Q: What does PBE give for Al2Ga3InSb6 [P3m1]?
A: The E_f is -0.14 eV atom⁻¹.

Q: What does PBEsol give for LaZn2 [P6/mmm]?
A: The min. optical phonon freq. at Γ (imag. as negative) is 119.5 cm^-1.

Q: What does r2SCAN give for magnesium tin nitride (MgSnN2) [P3m1] (on the lattice of MgGeN2)?
A: The elastic tensor component C33 is 348.8 GPa, the elastic tensor component C44 is 29.26 GPa, the ν (Hill average) is 0.404, the polycrystalline longitudinal sound velocity is 7.266 km s⁻¹, the S-wave velocity of the polycrystalline material is 2.920 km s⁻¹ and the elastic-constant Debye temperature T_D is 431.0 K.

Q: What does LDA give for Mo3ReS5Se3 [P3m1]?
A: The density of states within about 0.4 eV of the Fermi energy is 0.280 states/eV per atom.

Q: What does LDA give for B2 AgCd?
A: The density of states within about 0.2 eV of the Fermi energy is 0.246 states/eV per atom and the average Fermi velocity is 15.70 10⁵ m/s.

Q: What does PBE give for Pb5Sn5S6Te4 [Cm] (+2.4% biaxial strain in the (100) plane)?
A: The strain energy per atom is 8.130 meV per atom and the mean biaxial stress (tension positive) is 1.653 GPa.

Q: What does PBEsol give for γ-N3Nb4 [I4/mmm]?
A: The density of states within about 0.2 eV of the Fermi energy is 0.407 states/eV per atom.

Task: estimate the PET-OMat-S (machine-learned potential) result for ReS2Se2Ta [P-6m2] (remark: doubtful: it includes the strain energy of another functional's geometry).
Answer: E_f -0.51 eV atom⁻¹

Task: estimate the r2SCAN result for HfMoN2 [P-6m2] (remark: doubtful: it includes the strain energy of another functional's geometry).
Answer: E_f -1.10 eV atom⁻¹

Q: What does B3PW91 give for ordered W0.5Mo0.5SeTe [P-6m2] (+1.5% biaxial strain in the (0001) plane, other dimensions held) (remark: doubtful: the step to a band edge, which was taken from another method's bands, may not hold here)?
A: The calculated band gap is 0.98 eV.

Q: What does PBEsol give for C2Co3Fe3Mg2 [P4mm] (+1% uniaxial strain along [110], other dimensions held)?
A: The mean NN distance is 2.029 Å, the shortest center-to-vertex distance in the Co coordination polyhedron is 1.869 Å and the maximum first-shell bond length around cobalt is 1.885 Å.

Task: estimate the PBE result for Hf2TiN3 [P2/m].
Answer: ⟨d_NN⟩ (Hf site, 6-fold coordination) 2.234 Å

Task: estimate the GW (G0W0 from PBE) result for K2NbO6Sb [P4/mmm].
Answer: calculated minimum vertical band gap 2.648 eV

Task: estimate the LDA result for CoZn [Pm-3m] (remark: without LO-TO splitting).
Answer: maximum zone-center phonon frequency (no LO-TO splitting) 283 cm^-1

Task: estimate the SevenNet-0 (machine-learned potential) result for NbNiSi [F-43m] (-0.75% biaxial strain in the (111) plane).
Answer: strain energy per atom 0.506 meV per atom and mean biaxial stress (tension positive) -0.678 GPa

Task: estimate the MACE-MPA-0 (machine-learned potential) result for Co9NbTiV [P4mm].
Answer: min. optical phonon freq. at Γ (imag. as negative) 111.0 cm^-1